Calculated properties

Si0.5Ge0.5(100)-(2×1), with one H on each dimer atom versus amorphous SiO2 with 4.1 OH per nm², initial uptake of tricarbonyl(trimethylenemethane)ruthenium after the inhibitor (dimethylamino)trimethylsilane (100 Pa; a full layer wherever it stays), at 10 Pa precursor by transition-state theory on ωB97M-V//r2SCAN+rVV10 (no better than guessing on published processes) (remark: r2SCAN+rVV10 missed its lab check on sticking probabilities; first steps on ideal surfaces, not a film's selectivity; one patch of a glass that a learned potential made; the limits are for a further step that takes 1 s or no time; the reference surface relaxed to a lower form; the slab has a lower form; this approach missed its lab check on selectivity; uptake on H-terminated SiGe is rough; uptake on SiO2 is rough) => lower limit of log10 of the uptake rate on H-terminated SiGe over that on SiO2 (150 °C) 11.7, lower limit of log10 of the uptake rate on H-terminated SiGe over that on SiO2 (250 °C) 9.6, upper limit of log10 of the uptake rate on H-terminated SiGe over that on SiO2 (150 °C) 13.5, upper limit of log10 of the uptake rate on H-terminated SiGe over that on SiO2 (250 °C) 11.1